Calculated properties

When thermal ALD of IrSi on Si-terminated IrSi(011) (axes b < a < c) from Ir(acac)(CO)2, then Si2Cl6, then H2 (doses: 10 Pa for 2 s then 100 Pa for 10 s then 100 Pa for 10 s, with 5 s purges, acac: acetylacetonate) is calculated with a mean-field microkinetic model on r²SCAN+rVV10//rev-vdW-DF2 (worse than guessing on published processes) (remark: this model missed its lab check; growth from the precursor alone may be false; the precursor already loosens a ligand as it lands; the model has no sink for the precursor's carbon, so any that stays limits growth; saturation is unsure, as dense layers rebuild the surface; self-limited growth, off the film's composition, with solid SiO2 favoured), the net Ir growth per cycle at 300 °C is 1.1 atoms/nm².

We ran a mean-field microkinetic model on r²SCAN+rVV10//rev-vdW-DF2 (worse than guessing on published processes) on thermal ALD of Ir on Ir(211) from Ir(hfac)(CO)2, then O2 (doses: 10 Pa for 2 s then 100 Pa for 10 s, with 5 s purges, hfac: hexafluoroacetylacetonate) (remark: this model missed its lab check; every site acts as a step edge in the model; the precursor already loosens a ligand as it lands; the model has no sink for the precursor's carbon, so any that stays limits growth; crowding rests on a rough rule; no growth of Ir, with solid IrO2 favoured; that may be false, as this functional puts deposition too far uphill) and found that its net Ir growth per cycle at 200 °C is 0.00 atoms/nm² and its net Ir growth per cycle at 300 °C is 0.00 atoms/nm².